Calculated properties

Compound; Theory; Remark; Log10 of an upper bound on the high-pressure rate constant in s⁻¹ (200 °C); Log10 of an upper bound on the high-pressure rate constant in s⁻¹ (300 °C); Log10 of an upper bound on the high-pressure rate constant in s⁻¹ (400 °C)
the gas-phase reaction Nb(OH)5 → Nb(OH)4 + OH; a collision-limit estimate on ωB97M-V//PBE0-D3(BJ); not checked against measurements; -26.0; -18.3; -12.9
gas-phase reaction TeCl(OH) → TeCl + OH; a collision-limit estimate on ωB97M-V//PBE0-D3(BJ); "not checked against measurements; spin-orbit coupling is treated only roughly"; -12.2; -7.2; -3.7